According to DFT-r2SCAN, Ca5Pt4 in C2/m has a computed energy gap of 0.00 eV.

At the optPBE-vdW level, HfPdAg in I4mm (+0.5% uniaxial strain along [110]) shows a computed energy gap of 0.00 eV.

According to TPSS, NbCuNi in Pma2 has a computed energy gap of 0.00 eV.

According to DD-r²SCANH, SiF4 in I-43m has a computed energy gap of 15.57 eV.